Computed values

r2SCAN meta-GGA predicts that Sn3Rh on amorphous ZrO2 (remark: a learned potential made the glass; this method failed a lab check: effective work function on HfO₂) has an effective work function of 4.250 eV.

r2SCAN with hybrid band edges, after melting in r2SCAN gives an a-HfO2/Ge gate stack (remark: this method failed its lab check) an E_c(HfO2) - E_c(Ge) of 2.605 eV and an E_v(Ge) - E_v(HfO2) of 3.009 eV. In experiments on the interface of Ge with HfO2, the conduction band offset is 2.2 eV (HfO2's edge is the higher, MBE film on nitridated Ge, internal photoemission) and the valence band offset is 3 eV (Ge's edge is the higher, MOCVD film, internal photoemission).

r2SCAN+rVV10 gives Lu(0001) deposited on SrY2O4(100) a shortest interatomic distance across the interface of 2.07 Å and an interface dipole potential of 2.99 eV.

HSE06 hybrid DFT predicts that type-A CoSi2(111)/Si(111) interface with C substituted for Si (1.95×10¹⁴ per cm²) (remark: another sort of site lies lower; a lone dopant may differ; an idealized interface; the same calculation in r2SCAN failed its lab check) has a Schottky barrier height change for electrons relative to the clean interface of 0.00 eV.